{"compound": "AuNi4Hf", "space_group": "F-43m", "method": "HISS", "Poisson's ratio (Hill average)": 0.300, "longitudinal speed of sound in a polycrystal [km/s]": 5.071, "transverse speed of sound in a polycrystal [km/s]": 2.712, "elastic Debye temperature [K]": 386.5}
{"compound": "Al3NAs2", "space_group": "I-4m2", "method": "AM05", "computed band gap [eV]": 0.25}
{"compound": "ordered GaAs0.25Sb0.75", "space_group": "Amm2", "method": "r2SCAN", "volume [Å³ per atom]": 27.3}
{"compound": "MoZrSi2", "space_group": "P2_1/m", "method": "r2SCAN", "volume [Å³ per atom]": 15.8}
{"compound": "AlGa3N2P2", "space_group": "Cmm2", "method": "PET-OMat-S (machine-learned potential)", "formation energy [eV per atom]": -0.38}
{"compound": "Ta4W", "space_group": "R-3m", "system": "on the lattice of V4W", "method": "r2SCAN", "remark": "without LO-TO splitting", "highest zone-center phonon frequency [cm⁻¹]": 252}
{"compound": "AgCuSb", "space_group": "F-43m", "method": "HISS", "density of states within about 0.4 eV of the Fermi level [states/eV per atom]": 0.319}
{"compound": "Cd6S5Se", "space_group": "R3m", "method": "DD-PBE0", "computed smallest direct gap [eV]": 1.879}